* H6NiPb (R-3m, no. 166), -1.2% biaxial strain in the (10-10) plane: HSE06+BSE n(589 nm) with excitonic effects 3.374